[AM05] MgMnCu4Cd2 (P4/mmm, no. 123): mean density of states in a window of roughly ±0.4 eV centred on EF = 0.375 states/eV per atom, maximum site-projected spin moment = 3.683 μB
[r2SCAN meta-GGA] Sc4Mn4PbSi3 (I4mm, no. 107), spin polarisation off: mean density of states in a window of roughly ±0.4 eV centred on EF = 0.800 states/eV per atom
[r2SCAN meta-GGA] HfTiVTa2C5 (Pm, no. 6), under biaxial strain of +2.4% in the (001) plane: mean density of states in a window of roughly ±0.4 eV centred on EF = 0.317 states/eV per atom, energy relative to the unstrained structure = 22.12 meV per atom, direction-averaged in-plane stress σip (positive for tension) = 13.18 GPa
[vdW-DF-cx] VAu (P4/mmm, no. 123): mean density of states in a window of roughly ±0.4 eV centred on EF = 1.220 states/eV per atom, maximum site-projected spin moment = 1.262 μB
[r2SCAN+rVV10] Zr4AlIn (Cm, no. 8): mean density of states in a window of roughly ±0.4 eV centred on EF = 0.895 states/eV per atom
[DFT-LDA] MoReSe4 (P2_1/m, no. 11): mean density of states in a window of roughly ±0.4 eV centred on EF = 0.348 states/eV per atom
[BEEF-vdW] Ba4Cu2Au (P-1, no. 2), C2/m-type ordering: mean density of states in a window of roughly ±0.4 eV centred on EF = 0.820 states/eV per atom
[DFT-LDA] MnIn12 (Im-3, no. 204): mean density of states in a window of roughly ±0.4 eV centred on EF = 0.536 states/eV per atom, spin polarization ratio near the Fermi energy = -19.60 %, maximum site-projected spin moment = 3.469 μB
[GGA-PBEsol] CoPd4 (I4/m, no. 87), spin polarisation off: mean density of states in a window of roughly ±0.4 eV centred on EF = 2.031 states/eV per atom
[vdW-DF3-opt2] HfTiCr4 (Pmma), -3% uniaxial strain along [100]: mean density of states in a window of roughly ±0.4 eV centred on EF = 0.732 states/eV per atom
[r2SCAN meta-GGA] Ga5BP4Sb2 (P3m1): mean density of states in a window of roughly ±0.4 eV centred on EF = 0.114 states/eV per atom
[vdW-DF-C09] orthorhombic CV2: mean density of states in a window of roughly ±0.4 eV centred on EF = 0.656 states/eV per atom